Simulation summary

Calculations on the band of the antisymmetric C-H stretch of CH3 bonded to N (the lower in wavenumber of 2 such; 3 modes per cell) at the reacting site after the step N-H* + Hf(NEtMe)4 → N-Hf(NEtMe)3* + HNEtMe on Si(100)-(2×1):H,NH₂ (one of each per dimer, NH₂ at the same end of every dimer in a row) (cell area 1.2 nm²) with PBEsol (remark: the product may have lower forms) yield an intensity-weighted ⟨ν̃_harm⟩ of 2900 1/cm.
With HSE06 ΔSCF, we obtain for a Si atom (bonded to 3 Si at 2.34 to 2.42 Å; 2.3 Å from the defect's centre; 3.1 Å into the Si0.75Ge0.25 from the Si0.75Ge0.25/SiO2 interface at the channel's upper face) at a Si vacancy (charge -1; spin moment 1 μB; 1.7 Å into the Si0.75Ge0.25 from the Si0.75Ge0.25/SiO2 interface at the channel's upper face) in a stack of HfO₂/SiO₂ on strained Si₀.₇₅Ge₀.₂₅(001) with the in-plane lattice constant of Si (remark: atoms' shifts narrowly missed their lab check; one small model of the interface; the alloy is an ordered stand-in; the mean of any spin-split line; atoms move off their sites; includes a move of the unpaired electrons, which photoemission may not show; the frozen core made Si's shifts 12% too large in test molecules) a Si 2p BE shift vs. the same atom without the defect of -0.98 eV.
With B3LYP-D4/C-PCM, we obtain for the aqueous oxidation of the Ge-Si bond of GeH(OH)2-SiH3 (a cluster model of SiGe) by H2O2 with F⁻ (3 further explicit waters, etchant at 1 mol/L, its parts already together, multistep oxidation) (remark: this method missed its lab check; ωB97M-V's barriers for Ge and SiGe are far above those from measured etch rates) a Gibbs free energy increase at 25 °C between the two points that define the ωB97M-V barrier of 54.0 kJ/mol.
Calculations on polar orthorhombic (Pca21) ZrO2 with Sr on 6.25% of the cation sites and Mo on 6.25% of the cation sites (stress-free, one quasi-random Zr28Sr2Mo2O64 cell, uniform polarization reversal through the tetragonal structure) with r2SCAN+rVV10 yield an average anion displacement relative to the cations of 0.535 Å and an effective charge of an anion over its travel of -1.99 e.
With HSE06 ΔSCF, we obtain for an O atom (bonded to 1 Si at 1.64 Å and 2 Hf at 2.30 to 2.31 Å; 3.3 Å from the defect's centre; 0.9 Å into the amorphous HfO2 from the interface) at interstitial H (charge +1; 0.9 Å into the amorphous SiO2 from the interface) in a stack of a-HfO₂ on a-SiO₂ (remark: atoms' shifts narrowly missed their lab check; one small model of the interface) an O 1s BE shift vs. the same atom without the defect of 0.25 eV.
With r2SCAN, we obtain for Ir hopping between interstitial positions in AlCTa₂ [P6₃/mmc] (remark: not checked against measurements) an activation energy for migration within the (001) plane of 0.50 eV, an upper limit on the migration energy for diffusion in all three dimensions of 10.25 eV and a highest saddle-point energy along the Ir diffusion path relative to bulk Ir of 0.92 eV.
Calculations on breaking of the Si-Si bond in SiH₂(NH₂)-SiH₃ by HF in water (silicon-rich nitride modelled as a cluster) (associative attack at 1 molar etchant, with 3 more water molecules included explicitly) with LC-ωPBE-D3(BJ)/SMD//B3LYP-D4 (remark: this method missed its lab check; in ωB97M-V/SMD it lies below a neighboring minimum, so is no barrier from that side) yield a ΔG‡ of TS4 measured from the separated reactants at 25 °C (step with 2 H transfers) of 34.6 kJ/mol.
With RPBE, we obtain for a single Ag adatom on the Zr(0001) surface (remark: the same calculation in r2SCAN+rVV10 missed its lab check on metal adatoms; the program warned about an electronic state; the slab's magnetism may be an artefact) an adsorption energy referenced to the isolated gas-phase atom (negative if bound) of -2.479 eV.
With ωB97M-V/SMD//B3LYP-D4, we obtain for the second transition state in the aqueous oxidation of the Si-Si bond of SiF₃-SiH(SiH₃)₂ (a cluster model of silicon) by H₂O₂ (3 further explicit waters, etchant at 1 mol/L, multistep oxidation; at this point: Si-O forms, Si-Si breaks, O-O breaks and H transfer) a Wiberg bond index of the Si–Si bond to the leaving group of 0.66, an IAO partial charge of the central Si of 1.76 e and a partial charge on the leaving silicon from intrinsic atomic orbital analysis of -0.05 e.
With rev-vdW-DF2, we obtain for Al(CH3CH(CH2)CH3)2(acac) adsorbed on Al/Cu-terminated η2-CuAl(001) (axes b < c < a) (acac: acetylacetonate) a ΔE_ZPE,ads of -0.02 eV, a net QTAIM charge on the adsorbate of -1.71 e, an adsorption-induced work function shift Δφ for a surface area of 1.48 nm² per adsorbate of -0.22 eV and a maximum harmonic vibrational wavenumber of the adsorbate of 3055 1/cm.
With LC-ωPBE + transition-state theory with a kT/h prefactor, we obtain for a Si dangling bond (backed by two Si and one Ge, a model of the Pb1 centre) near the interface of SiO₂ on strained Si₀.₅Ge₀.₅(001), lattice-matched in-plane to Si (1.0 Å into the Si0.5Ge0.5 from interface 1, total charge 0, reaction: Si• + HCl → Si-Cl + H) (remark: one path at one site in one model; a route with other bond changes is lower; not checked against measurements) a base-10 logarithm of the zero-point-corrected forward rate in s⁻¹ at 125 °C of -8.1, a base-10 logarithm of the zero-point-corrected forward rate in s⁻¹ at 400 °C of 0.7, a zero-point-corrected log10 of the reverse reaction rate in s⁻¹ at 125 °C of 4.7 and a zero-point-corrected log10 of the reverse reaction rate in s⁻¹ at 400 °C of 8.3.
Calculations on a Zn atom (bonded to 4 O; 2.45 Å from the defect) at interstitial H (charge -1; as a hydroxyl; nearest metals Zn at 2.4 Å, Zn at 2.5 Å, Zn at 2.6 Å, Zn at 2.6 Å and Ga at 3.2 Å) in a-Ga-Zn-O (cation ratio Ga:Zn = 1:2) with LAK on r2SCAN geometries (remark: such values missed their lab check; a learned potential made the glass; metals trap two of the electrons, and in HSE06 such forms are almost never as stable as charge +1; includes a lasting rearrangement of the glass) yield a C_Q(⁶⁷Zn) of -24.7 MHz.